DFT results

When the reaction O-H* + HfCl4 → O-HfCl3* + HCl at a full inhibitor layer of CF3COOH (bound by CF3COOH + OH* → C2O2F3* + H2O; 3.4 per nm²), less one molecule per cell, on amorphous SiO₂ with 4.1 OH/nm² (10 Pa gas pressure, 1.45 nm² cell) is calculated with transition-state theory on rev-vdW-DF2//r2SCAN+rVV10 (remark: not checked against measurements; one patch of a glass that a learned potential made; the slab has a lower form; with estimated vibrations), the log10 of the net rate per site in s⁻¹ at 150 °C, ignoring competing reactions is 1.2, the log10 of the net rate per site in s⁻¹ at 250 °C, ignoring competing reactions is 0.8 and the log10 of the net rate per site in s⁻¹ at 350 °C, ignoring competing reactions is 0.6.